Simulation summary

Mn₃O₈Zn₂ (R-3m) by r2SCAN → calculated E_g 1.46 eV